Calculated properties

| formula | case | functional | remark | result |
|---|---|---|---|---|
| β-Si3N4(0001) surface with 6.0 NH2/nm² and 6.0 NH/nm² | reaction N-Hf(NMe2)3* + N2H4 → N-Hf(NMe2)2(NHNH2)* + HNMe2 (co-reactant's ligand exchange; following N-H* + Hf(NMe2)4 → N-Hf(NMe2)3* + HNMe2; the grafted Hf is bonded to one NH and one NH2 of the surface), lateral cell area of 1.50 nm² | transition-state theory on rev-vdW-DF2//r2SCAN+rVV10 | r2SCAN+rVV10 missed its lab check on barriers; a higher saddle may lie on the way | lg(k/s⁻¹), adsorbed state → TS, at 100 °C -0.6; lg(k/s⁻¹), adsorbed state → TS, at 200 °C 2.3; lg(k/s⁻¹), adsorbed state → TS, at 300 °C 4.2; lg(k/s⁻¹), adsorbed state → TS, at 400 °C 5.5 |
| F-containing amorphous SiO2 (restructured, HF uptake of 2.8 molecules nm⁻²) | A = 1.45 nm² per surface cell | r2SCAN+rVV10 | a rebuilt layer, which a real surface needn't reach; one patch of a glass that a learned potential made | number of broken back bonds per cell 4 |